Simulation summary

TaNbGe2Si2 (C2/m) by SOGGA => density of electronic states g(E) within roughly 0.2 eV on either side of the Fermi level 0.281 states/eV per atom
Ni₂TaZr₃ (#42) by GGA-PBEsol => longitudinal sound speed in the polycrystalline material 4.656 km s⁻¹, polycrystalline shear wave velocity 2.016 km s⁻¹, θD from elastic constants 264.0 K
AlInS₃ (#161) by SCAN => calculated smallest direct gap 2.247 eV
VZrHf₂N₄ (#47) by SevenNet-l3i5 (machine-learned potential) => E_f -1.5 eV/atom
SrO₃ (#41) by GGA-PBEsol => calculated smallest direct gap 2.256 eV
Zn₂Cu₄Y (#139) by PET-OMat-S (machine-learned potential) => V/N 15 Å^3/atom
tin carbide (SnC) (#136) by r²SCAN (remark: without LO-TO splitting) => maximum zone-center phonon frequency (no LO-TO splitting) 694 cm^-1
platinum (Pt) (#225), +1.5% (111) biaxial strain by HSE06 => calculated band gap 0.0 eV; vs measured: unstrained Pt (Fm-3m): band gap 0 eV (a metal, no gap)